First-principles data

Crystal & Space group & Functional & Share of polar phonons in the pure crystal's scattering of holes at 600 K [%] & Ratio of the best axis's peak power factor with holes at 600 K by AMSET to the worst axis's at that doping & Peak power factor with holes at 600 K by AMSET along the best axis [μW/(cm K²)] & Conductivity with 10¹⁹ holes per cm³ at 600 K by AMSET [S/cm] & Mobility with 10¹⁹ holes per cm³ at 600 K by AMSET [cm²/(V s)] \\
\hline
ZnAl$_{2}$Se$_{2}$S$_{2}$ & C2, #5 & AMSET without the carriers' screening of phonons (r2SCAN's bands fitted to HSE06's, with spin-orbit coupling) & 91 & 12.5 & 23.2 & 6 & 4 \\
tetragonal copper(I) sulfide & - & AMSET without the carriers' screening of phonons (r2SCAN's bands fitted to HSE06's, with spin-orbit coupling) & 88 & 1.7 & 51.2 & 10 & 6 \\